Calculated properties

| compound | symmetry | system | method | remark | result |
|---|---|---|---|---|---|
| SrCaNb<sub>2</sub>N<sub>2</sub>O<sub>4</sub> | I4mm | - | SevenNet-l3i5 (machine-learned potential) | - | formation energy -2.17 eV per atom |
| FeB-type LaSi | Pnma | - | r2SCAN | - | density of states within about 0.2 eV of the Fermi level 0.817 states/eV per atom |
| BaTa<sub>2</sub>O<sub>6</sub> | Pbam | - | LAK | doubtful: it includes the strain energy of another functional's geometry | formation energy -3.39 eV per atom |
| SrSnHgO<sub>2</sub>I<sub>2</sub> | Cm | - | PBEsol | - | bulk modulus 36 GPa |
| LaPd<sub>2</sub>GeSi | I4mm | at the lattice parameters of LaCu<sub>2</sub>GeSi | r2SCAN | - | mean distance to the nearest neighbour 2.559 Å; mean distance from the Pd site to its 4 nearest neighbours 2.470 Å |
| SrLaPd2Sb2 | P-3m1 | - | PET-OMat-S (machine-learned potential) | without LO-TO splitting | highest zone-center phonon frequency 182 cm⁻¹ |
| Hf<sub>4</sub>ZnCu | P4/mmm | - | r2SCAN | - | formation energy -0.17 eV per atom |
| La<sub>2</sub>AgAl<sub>7</sub> | P-4m2 | - | PBEsol | without LO-TO splitting | highest zone-center phonon frequency 392 cm⁻¹ |
| HfIn<sub>2</sub> | P4/mmm | - | PET-MAD-S 1.6 (machine-learned potential) | - | volume 23.3 Å³ per atom |
| Ca<sub>3</sub>NBi | P6<sub>3</sub>/mmc | at the lattice parameters of Ca<sub>3</sub>NSb | HSE06 | - | calculated smallest direct gap 0.990 eV |
| SnHg<sub>2</sub>MgTe<sub>4</sub> | I-4 | - | MACE-MPA-0 (machine-learned potential) | - | formation energy -0.31 eV per atom |
| rhombohedral Al₃GaInN₅ | R3m, No. 160 | - | LDA | - | hole mass (harmonic mean over directions) 0.683 m_e |
| PtS<sub>2</sub>Cl<sub>2</sub> | C2/m | - | rVV10 | doubtful | hole mass (harmonic mean over directions) 1.161 m_e |
| ZrSi<sub>3</sub>C<sub>4</sub> | Amm2 | - | GFN1-xTB (tight binding) | doubtful | hole mass (harmonic mean over directions) 5.474 m_e |
| In<sub>4</sub>Ga<sub>3</sub>AlP<sub>8</sub> | P-4m2 | - | PBEsol | - | hole mass (harmonic mean over directions) 0.186 m_e; shear modulus (Hill average) 39.75 GPa; Young's modulus (Hill average) 101.4 GPa; elastic constant C11 136.1 GPa; elastic constant C12 31.81 GPa |
| SrMgPtGe<sub>2</sub> | I-4m2 | +2.25% (001) biaxial strain, out-of-plane dimension fixed | HSE06 | - | lowest optical phonon at the zone centre (negative if imaginary) 62.21 cm⁻¹ |